cubic SbNa3 | DFT-r2SCAN | formation energy per atom -0.55 eV/atom [experiment: SbNa3 (Na3Bi type, P63/mmc): formation enthalpy = -47.2 kcal/mol (298 K)]
trigonal Sn2GeSeTe2 (P-3m1, trigonal) | PET-OMAD-S (machine-learned potential) | formation energy per atom -0.28 eV/atom
hexagonal SnReSe4 (P-6m2, hexagonal), +0.8% biaxial strain in the (0001) plane | rev-vdW-DF2 | a-axis length 3.614 Å | length of lattice vector c 12.29 Å | volumetric mass density 7.415 g/cm³ | average nearest-neighbor distance ⟨d_NN⟩ 2.655 Å | d_min(Re–first shell) 2.574 Å | longest Re–neighbour distance in the first coordination sphere 2.574 Å
CoPd2Ni (Cmmm) | PET-OMat-S (machine-learned potential) (remark: without LO-TO splitting) | ω_max(Γ) 254 cm⁻¹
chalcopyrite ZnGeP2 (I-42d) | DFT-PBE (remark: doubtful) | CBM effective mass 0.22 m_0
orthorhombic CsCaI2Br (Pmmm, orthorhombic), +2% biaxial strain in the (001) plane | HSE06@PBE | calculated bandgap 4.63 eV
wurtzite BN, -0.8% biaxial strain in the (11-20) plane | DFT-PBEsol | strain perpendicular to the (11-20) plane 0.176 %
orthorhombic Pb3HfTi2O9 (Cmmm, orthorhombic) | MACE-MPA-0+D3(BJ) (machine-learned potential) | average volume per atom 13.0 Å3/atom
hexagonal Hf9Nb (P-6m2, hexagonal), at 10 GPa | DFT (LDA) | D(E) averaged from about 0.2 eV below to about 0.2 eV above E_F 0.956 states/eV per atom
orthorhombic ordered Ge0.25Si0.75 (Pmm2, orthorhombic), at 3 GPa | DFT-PBEsol (remark: doubtful: the gap is so narrow that the bands may be inverted) | CBM effective mass 0.32 m_0
orthorhombic K2MgO2 (Immm, orthorhombic) | DFT-PBEsol | average volume per atom 17.9 Å3/atom
orthorhombic AgAuSn8 (C222, orthorhombic) | DFT-PBEsol | average volume per atom 26.4 Å3/atom